rutile tin dioxide [P4$_{2}$/mnm, tetragonal], In–In complex ($\mathrm{In_{Sn}}$–$\mathrm{In_{Sn}}$), charge 0, spin 1, about Cs symmetry, nucleus: In with 6 O at 2.07 to 2.23 Å, part of the defect, 2.23 Å from the atom with the most spin | DD-PBE0 on HSE06 geometries | C$_{Q}$(¹¹⁵In) -121 MHz | N↑ − N↓ in the atom's Voronoi cell -0.004 electrons
SiI$_{2}$* → SiI* + I* on Si-terminated NbSi$_{2}$(10-12) with 15.6 Si/nm² preadsorbed, slab cell with a surface area of 1.53 nm² | RPBE//rev-vdW-DF2 (remark: the surface itself rearranges; the layer rearranges into a lower form than its reference; an adsorbed state may be short-lived; the layer has a lower arrangement that the search missed; the layer is metastable) | activation energy from the adsorbed reactant 0.07 eV | reverse activation energy relative to the separately adsorbed products 0.62 eV
otherwise H-covered Si(110), band of the Ge-Si stretch of SiH3 bonded to Ge (one mode per cell) at the reacting site after the step Si2H6(g) → SiH3* + SiH3* (at two bonded surface atoms (bare Si and bare Ge)), 1.3 nm² cell | r2SCAN+rVV10 (remark: the product may have lower forms; less sure, as it couples to atoms that were held) | vibrational frequency in the harmonic approximation 338 cm^-1 | harmonic band position after H → D exchange 327 cm^-1
amorphous InGaZnO4 with 6.9 OH per nm², C atom (in C6H15O3Ti; bonded to 3 H and C; one of 4 alike) of the adsorbed product of the step O-Ti(OiPr)3* + H2O → O-Ti(OH)(OiPr)2* + iPrOH (earlier: Ti(OiPr)4 binds at O-H and loses OiPr as iPrOH), coverage 0.86 per nm² | r2SCAN+rVV10 (remark: one small patch, and a learned potential made the glass; the surface is metastable, as it has a lower form; the product may have lower forms) | bond length d(C-H) 1.09 Å | d(C–C) 1.52 Å | height above the topmost non-hydrogen atom of the adsorbate-free surface 2.4 Å
α-quartz SiO2 [P3221], B on Si's site next to N on O's site, in its lowest form at each charge | DFT-HSE06 (remark: the spin is unsure; the supercell may bias an open shell's anisotropy; not checked against measurements) | hydrostatic strain-induced shift in formation energy for charge state q = 0 at ΔV/V = -1.5% -25 meV | hydrostatic strain-induced shift in formation energy for charge state q = 0 at ΔV/V = +1.5% 25 meV | formation energy at -2% (001) biaxial strain relative to the unstrained crystal, q = 0 -56 meV | formation energy at +2% (001) biaxial strain relative to the unstrained crystal, q = 0 56 meV | E$_{form}$(ε = -1%) − E$_{form}$(ε = 0), uniaxial σ ∥ [100], q = 0, lowest-energy orientation -29 meV | E$_{form}$(ε = +1%) − E$_{form}$(ε = 0), uniaxial σ ∥ [100], q = 0, lowest-energy orientation 4 meV
N2O adsorbed on Ru(0001) precovered with 3.1 Me-amd per nm², 1.59 nm² cell, Me-amd: N,N'-dimethylacetamidinate | rev-vdW-DF2 | net adsorbate charge (Bader partitioning of the electron density) -1.31 e | Δφ on adsorption 0.09 eV | highest unscaled harmonic adsorbate frequency ω$_{max}$ 955 cm^-1
monoclinic zirconia [P2$_{1}$/c, monoclinic], Cr at the Zr position ($\mathrm{Cr_{Zr}}$), charge 0, spin 1, about C1 symmetry, nucleus: Zr with 7 O at 2.06 to 2.28 Å, 3.27 Å from the atom with the most spin | DD-PBE0 on HSE06 geometries | N↑ − N↓ in the atom's Voronoi cell 0.005 electrons
interstitial O near the interface of amorphous HfO2 on monolayer MoS2, 0.2 Å into the monolayer MoS2 from interface 2, bonded to 1 Hf + 1 S at charge 0, bonded to 1 H + 2 Hf at charge -2 | HSE06+D3(BJ) (remark: one site in one model; a metastable level; the defect moves or rebonds away from this site; its depth differs with its charge; this method missed its lab check; includes rebonding) | offset ΔQ of the potential energy minima in the configuration coordinate diagram, -1/-2 20.3 amu^½ Å
amorphous In-Ga-Zn oxide (In:Ga:Zn = 5:1:3), O atom (bonded to 4 In; to 4 In and 1 Zn without the defect; 3.51 Å from the defect) at an O vacancy holding one H (charge -1; as H on metal; the missing O was bonded to 2 In and 2 Zn; nearest metals In at 1.7 Å, In at 2.0 Å, Zn at 2.3 Å, Zn at 2.9 Å and Ga at 3.6 Å) | LAK on r2SCAN geometries (remark: such values missed their lab check; a learned potential made the glass; it may ionize in a larger cell; metals trap two of the electrons, and in HSE06 such forms are almost never as stable as charge +1; the sign means little, as η is near 1) | ¹⁷O quadrupolar coupling constant C_Q -2.20 MHz
amorphous indium gallium zinc oxide with an atomic ratio of In:Ga:Zn = 3:2:1, Ga atom (bonded to 4 O; 3.14 Å from the defect) at an O vacancy (charge +2; the missing O was bonded to 1 In, 2 Ga and 1 Zn; nearest metals In at 2.3 Å, Zn at 2.4 Å, Ga at 2.6 Å, Ga at 2.7 Å and Ga at 3.1 Å) | HSE06 on r2SCAN geometries (remark: such values missed their lab check; a learned potential made the glass) | C_Q (e²qQ/h) of ⁷¹Ga 24.4 MHz
BN [F-43m], C on N's site next to Mg on B's site, in its lowest form at each charge | DFT-HSE06 (remark: not checked against measurements) | defect level E(+1/0) − E$_{v}$, hydrostatic strain with ΔV/V₀ = -1.5% 0.019 eV | defect level E(+1/0) − E$_{v}$, hydrostatic strain with ΔV/V₀ = +1.5% 0.088 eV | thermodynamic transition level +1/0 above the valence band edge for +2% biaxial strain on (001), in the most stable defect orientation 0.120 eV | (+1/0) charge transition level above the VBM at -1% strain under uniaxial stress along [110], most favorable defect orientation 0.074 eV | (+1/0) charge transition level above the VBM at +1% strain under uniaxial stress along [110], most favorable defect orientation 0.091 eV
molybdenum phosphide [P-6m2, hexagonal], interstitial Cl diffusion, kick-out path (Cl onto the P site, P ejected), highest saddle for diffusion in 3D, Cl bonded to 3 P and 4 Mo, with off-lattice host P | DFT-r2SCAN | partial charge on chlorine from Bader analysis -0.78 e | volume of the Cl atom's Bader basin 13.1 Å³
ordered Hf$_{0.5}$Zr$_{0.5}$O$_{2}$ [Pc, monoclinic], Al–Y complex ($\mathrm{Al_{Hf}}$–$\mathrm{Y_{Zr}}$), polar orthorhombic phase, Hf and Zr in alternate (001) planes, charge -1, spin 1/2, about C1 symmetry, nucleus: Hf with 7 O at 2.03 to 2.28 Å, 4.63 Å from the atom with the most spin | r2SCAN on HSE06 geometries (remark: this charge is never the stable one) | N↑ − N↓ in the atom's Voronoi cell 0.001 electrons
alpha-alumina [R-3c, rhombohedral], oxygen divacancy ($\mathrm{V_{O}}$–$\mathrm{V_{O}}$), net spin moment: 1 μB for charge -1, 0 μB for charge -2 | DD-r2SCAN (remark: such values missed their lab check) | luminescence band width at 0 K for capture of a hole by the defect with charge -2 0.64 eV
amorphous In-Ga mixed oxide with a molar In-to-Ga ratio of 1:1, In atom (bonded to 6 O; to 5 O without the defect; 2.53 Å from the defect) at interstitial H (charge -1; as a hydroxyl; nearest metals In at 2.5 Å, In at 2.5 Å, In at 2.6 Å, In at 2.8 Å and Ga at 3.0 Å) | HSE06 on r2SCAN geometries (remark: such values missed their lab check, which had only other elements; a learned potential made the glass; metals trap two of the electrons, and in HSE06 such forms are almost never as stable as charge +1; includes a lasting rearrangement of the glass) | ¹¹⁵In quadrupolar coupling constant C_Q 251 MHz
amorphous HfO2 with 6.7 F per nm², Hf atom (bonded to 4 Cl, and to 2 F of the surface) of intact adsorbed HfCl4, coverage 0.84 per nm² | r2SCAN ΔSCF on r2SCAN+rVV10 geometries (remark: not checked against measurements; one small patch, and a learned potential made the glass; the surface is metastable, as it has a lower form; a bond of the surface opens; less sure for a transition metal in a compound) | XPS chemical shift of Hf 4f7/2 vs. Hf bonded to 4 Cl in HfCl$_{4}$(g) -1.38 eV | initial-state contribution to the Hf 4f7/2 core-level shift relative to Hf bonded to 4 Cl in gas-phase HfCl$_{4}$ -0.41 eV | screening term in ΔE$_{B}$(Hf 4f7/2) relative to Hf bound to 4 Cl in HfCl$_{4}$(g) -0.97 eV
bare TiN(100), surface Ti atom (bonded to 5 N, and to Si of the adsorbate; level with the adsorbate-free surface's top heavy atom) beside reacted SiMe2Cl2 (split into C2H6ClSi (on Ti) and Cl (on Ti)), coverage 0.86 per nm² | r2SCAN+rVV10 (remark: other products may be lower) | min. Ti-N bond distance 2.11 Å | longest Ti–N bond 2.14 Å | bond length between surface Ti and adsorbate Si 2.62 Å
titanium monosilicide [Pnma, orthorhombic], I bound to the Ti vacancy, I coordinated by 6 Si + 4 Ti, Si host atoms displaced from ideal positions, incl. vacancy formation energy, references: gaseous I2 for I, pure Ti for the removed atom | r2SCAN+rVV10 on rescaled r2SCAN geometries (remark: not checked against measurements) | solution energy without ZPE correction 6.08 eV | ZPE-corrected solution energy (ZPE from r2SCAN) 6.11 eV
amorphous Si$_{2}$N$_{2}$O (NH$_{2}$: 1.7 nm⁻², OH: 3.4 nm⁻², NH: 3.4 nm⁻²), surface N atom (bonded to 2 H, and to O of the adsorbate; donating an H bond to O; 0.7 Å above the adsorbate-free surface's top heavy atom) beside reacted O3 (split into O2 (on Si) and H2NO (with NH2 from the slab, with no bond to the surface)), coverage 0.85 × 10¹⁴ cm⁻² | r2SCAN ΔSCF on r2SCAN+rVV10 geometries (remark: its lab check passed, but had no case like this; one small patch, and a learned potential made the glass; the surface is metastable, as it has a lower form; other products may be lower; less sure, as electrons probably drifted into a level that the hole pulls down) | N 1s binding energy (referenced to the vacuum level of the adsorbate-free surface, calibrated to one measured line) 406.51 eV | E$_{B}$(N 1s) − E$_{B}$(substrate N 1s) 4.32 eV | final-state contribution to the N 1s core-level shift relative to the substrate peak 0.46 eV
amorphous In-Zn mixed oxide with a molar In-to-Zn ratio of 2:1, O atom (bonded to 2 In and 2 Zn; 2.95 Å from the defect) at interstitial H (charge -1; as H on metal; nearest metals Zn at 1.6 Å, Zn at 2.4 Å, In at 2.7 Å, In at 3.3 Å and In at 3.4 Å) | DFT-r2SCAN (remark: not checked against measurements; a learned potential made the glass; usually not the lowest form at this charge; without the cell's charged background, about 0.2 eV higher per unit of positive charge; with the core hole its sign may differ) | O 1s XPS binding energy shift (initial-state approximation) referenced to the mean of all O sites in the defect-free film 0.10 eV | O 1s binding energy shift in the initial-state approximation, relative to the same atom without the defect -0.11 eV
Ca- and Mo-codoped o-ZrO$_{2}$ (Pca2₁), Ca at 6.25% and Mo at 6.25% of the cation sublattice, zero stress, single Zr$_{28}$Ca$_{2}$Mo$_{2}$O$_{64}$ SQS, single domain, axis 1 ∥ long axis, axis 3 ∥ P (fluorite reference) | DFT-r2SCAN (remark: not checked against measurements; uncertain, as one strain is very soft) | piezoelectric strain coefficient d$_{33}$ -3.5 pm/V | piezoelectric strain coefficient d$_{31}$ -12.0 pm/V | piezoelectric strain coefficient d$_{32}$ -4.0 pm/V | piezoelectric strain coefficient d$_{15}$ -6.7 pm/V | piezoelectric strain coefficient d$_{24}$ 10.2 pm/V
aqueous cleavage of the Si-O bond of Si(OH)3-OH by water (helped by H2PO4⁻), 3 additional explicit water molecules, 1 M etchant, associative mechanism | r2SCAN-D4/SMD//B3LYP-D4 (remark: this method missed its lab check; the change with temperature is unreliable) | log10 of the per-bond transition state theory rate in s⁻¹ at 80 °C in 1 M etchant 3.5 | log10 of the per-bond transition state theory rate in s⁻¹ at 160 °C in 1 M etchant 3.5
gaseous TiCl2(OMe)2, name: dichlorodimethoxotitanium | G0W0@ωB97X-D3(BJ)//ωB97X-D3(BJ) (remark: not checked against measurements) | binding energy of occupied level 7 counted down from the HOMO, degenerate levels counted once 12.8 eV | binding energy of occupied level 8 counted down from the HOMO, degenerate levels counted once 15.9 eV | binding energy of occupied level 9 counted down from the HOMO, degenerate levels counted once 16.2 eV | binding energy of occupied level 10 counted down from the HOMO, degenerate levels counted once 16.3 eV | binding energy of occupied level 11 counted down from the HOMO, degenerate levels counted once 22.7 eV | binding energy of occupied level 12 counted down from the HOMO, degenerate levels counted once 23.9 eV
hydrogen-terminated InN(0001) surface, reaction AlCH3(g) + H* → AlH(CH3)* (insertion in a surface bond) at a surface In atom, θ_H = 0.75 ML, cell area 1.30 nm² | r2SCAN+rVV10 (remark: not checked against measurements; a carrier lies partly on the slab's underside) | activation energy from the adsorbed state 0.58 eV | relative energy of the transition state (zero = separated reactants) -2.18 eV | E$_{a}$,rev 0.52 eV
O interstitial near the Al$_{2}$SiO$_{5}$/GaN(0001) interface, 0.4 Å into the amorphous Al2SiO5 from interface 2, the N face, (000-1), of GaN against Al2SiO5, bonded to 1 H + 1 N at charge 0, bonded to 2 Al at charge -2, Fermi level at the VBM of GaN, against O2 molecules | DFT-HSE06 (remark: one site in one model; the defect moves or rebonds away from this site; not checked against measurements) | ΔH$_{f}$ (q = 0) 0.28 eV
beta-silicon nitride [P6$_{3}$/m, hexagonal], O–H complex ($\mathrm{O_{N}}$–$\mathrm{H_{i}}$), on N bonded to 3 Si at 1.73 Å on average, magnetization 0 μB per cell at charge +2 and 1 μB per cell at charge +1 | DD-r2SCAN (remark: one charge is never the lowest (negative U); the pair isn't bound at some charges; such values missed their lab check) | vertical luminescence energy for conduction-band electron capture, initial defect charge +2 0.71 eV | vertical optical transition energy for electron ionization at q = +1 4.56 eV | vertical emission energy for radiative hole capture at charge state +1 2.39 eV | vertical valence-band-to-defect transition energy, initial charge +2 6.24 eV
gaseous W(GeH3O)(OH)Cl2 | PBE0-D3(BJ)//ωB97X-D3(BJ) (remark: strong spin-orbit coupling is left out) | E(singlet) − E(triplet) 27.4 kJ mol⁻¹
vapor-phase ligand metathesis of NiHCl with SiH$_{4}$ giving NiH$_{2}$ and SiH$_{3}$Cl | ωB97X-D3(BJ) | new Si–Cl bond length in the second product 2.05 Å | Mayer bond order of the new Si-Cl bond in the second product 1.13 | net charge on Si in the second product from Hirshfeld population analysis 0.34 e
a single B adatom on Mo(211) | RPBE (remark: the same calculation in r2SCAN+rVV10 missed its lab check on barriers) | hopping barrier along the easiest diffusion direction 0.798 eV
SiMe3(NMe2) adsorbed on 4H-SiC(000-1), with one H on each top C atom, adsorbed without dissociation, 1.02/nm² | HSE06-D3//r2SCAN+rVV10 (remark: not checked against measurements) | binding energy to the surface (negative if bound) -0.66 eV
clean (100) surface of copper, Si atom (in ClH2Si; bonded to 2 H and Cl, and to 4 Cu of the surface) of the adsorbed product of the step SiH2Cl2 → SiH2Cl* + Cl*, coverage 0.99 × 10¹⁴ cm⁻² | r2SCAN+rVV10 (remark: the product may have lower forms) | bond length d(Si-H) 1.62 Å | bond length d(Si-Cl) 2.07 Å | shortest adsorbate–surface Si–Cu distance 2.37 Å | max. Si-Cu bond length (adsorbate-substrate) 2.41 Å | height above the topmost non-hydrogen atom of the adsorbate-free surface 1.6 Å
gas-phase reaction Ru(cymene) + Si(OH)3(Si(OH)3) → Ru(Si(OH)3)2(cymene), second reactant: a molecular model of an oxygen vacancy, which is an Si-Si bond; surface modeled: silica; cymene: p-cymene | ωB97X-V | Hirshfeld stockholder charge of the first reactant's ruthenium atom 0.19 e